Computed values

Formula & Space group & Case & Method & Average U value from linear response theory with r²SCAN [eV] & Mean linear-response V (metal–ligand, r2SCAN) [eV] \\
\hline
tetragonal Mn$_2$BeCs$_2$Se$_4$ & P4$_2$/nnm, tetragonal & element: Mn & r2SCAN+U+V & 5.00 & 0.25 \\
RbCuCoF6 & Cc & element: Co & r2SCAN+U+V & 4.83 & 0.99 \\
tetragonal Fe$_5$Li$_3$S$_8$ & P-4, tetragonal & element: Fe & r2SCAN+U+V & 5.42 & 0.46 \\
orthorhombic WNiCsCl$_6$ & Pmma, orthorhombic & element: W & r2SCAN+U+V & 2.83 & 0.24 \\
trigonal CoNi$_2$K$_2$F$_9$ & P3m1, trigonal & element: Co & r2SCAN+U+V & 4.77 & 0.72 \\
monoclinic MnF$_3$ & C2/c, monoclinic & element: Mn & r2SCAN+U+V & 6.18 & 1.43 \\
orthorhombic MoVKF$_6$ & Pmmm, orthorhombic & element: Mo & r2SCAN+U+V & 3.85 & 1.41 \\
monoclinic VCrCl$_4$ & C2/c, monoclinic & element: V & r2SCAN+U+V & 4.90 & 0.16 \\
cubic CrInCs$_2$Cl$_6$ & Fm-3m, cubic & element: Cr & r2SCAN+U+V & 5.99 & 0.72 \\
monoclinic CrF$_2$ & P2$_1$/c, monoclinic & element: Cr & r2SCAN+U+V & 5.85 & 1.39 \\
triclinic MnCl$_2$ & P-1, triclinic & element: Mn & r2SCAN+U+V & 4.37 & 0.08 \\
tetragonal FeMn$_2$F$_6$ & P4$_2$/mnm, tetragonal & element: Fe & r2SCAN+U+V & 5.68 & 1.08 \\